| compound | case | method | remark | result |
|---|---|---|---|---|
| sublimation 1/2 Al2(mmp)2Cl4(s) → AlC5Cl2H11O2(g) | molecular crystal, space group P21/c, 2 formula units per primitive cell, hypothetical packing copied from the Ga analogue | r2SCAN-D4//rev-vdW-DF2 | the same calculation in rev-vdW-DF2 missed its lab check on differences between like compounds | ΔE_sub (static, no vibrations) 174.2 kJ/mol; Δ_subH at 298 K (approximated by static Δ_subE − 2RT) 169.3 kJ/mol |
| solid Os(C7H8)(C6H8) (C7H8 has SMILES Cc1ccccc1, C6H8 has SMILES C1=CCCC=C1) | molecular crystal, space group P-1, 2 formula units per primitive cell, hypothetical packing copied from the Ru analogue | rev-vdW-DF2 | this method missed its lab check on differences between like compounds; this functional's sublimation energies depend on the pseudopotentials | ΔE_sub (static, no vibrations) 104.2 kJ/mol; enthalpy of sublimation at 298 K 98.5 kJ/mol; static sublimation energy without molecular relaxation 106.5 kJ/mol; negative of the intramolecular strain energy in the crystal -2.4 kJ/mol |